Calculated properties

With PBEsol, we obtain for isolated Ru(ads) on biaxially strained Ti(0001) (ε = −1.5%, compressive) (remark: the same calculation in r2SCAN+rVV10 missed its lab check on metal adatoms; the program warned about an electronic state) an adsorption energy from the free atom (negative if bound) of -8.012 eV.
Calculations on a single Fe atom adsorbed on monolayer MoS2 with r2SCAN+rVV10 (remark: this method missed its lab check on metal adatoms) yield an adsorption energy from the free atom (negative if bound) of -2.067 eV.
With RPBE, we obtain for a lone Cu adatom on the Mo-alloyed Ta(110) surface, with Mo in 25% of top-layer sites (remark: the same calculation in r2SCAN+rVV10 missed its lab check on metal adatoms; the added element's arrangement is assumed) an adsorption energy from the free atom (negative if bound) of -3.176 eV.
With PBEsol, we obtain for a single Rh adatom on Rh(111) at −1.5% biaxial strain (remark: the same calculation in r2SCAN+rVV10 missed its lab check on metal adatoms) an adsorption energy from the free atom (negative if bound) of -4.950 eV.
With PBEsol, we obtain for a single Ru adatom on a single pseudomorphic layer of Pt on Ir(111) (remark: the same calculation in r2SCAN+rVV10 missed its lab check on metal adatoms; the added element's arrangement is assumed) an adsorption energy from the free atom (negative if bound) of -4.576 eV.
Calculations on an iridium adatom on ruthenium (10-10) with PBEsol (remark: the same calculation in r2SCAN+rVV10 missed its lab check on metal adatoms) yield an adsorption energy from the free atom (negative if bound) of -7.602 eV.
Calculations on a single Rh adatom on bare tetragonal W2N(001), of the β-Mo2N type with RPBE (remark: the same calculation in r2SCAN+rVV10 missed its lab check on metal adatoms; the surface is metastable, as it has a lower form) yield an adsorption energy from the free atom (negative if bound) of -5.120 eV.
With r2SCAN+rVV10, we obtain for a single Ni adatom on monolayer WSe2 (remark: this method missed its lab check on metal adatoms) an adsorption energy from the free atom (negative if bound) of -2.591 eV.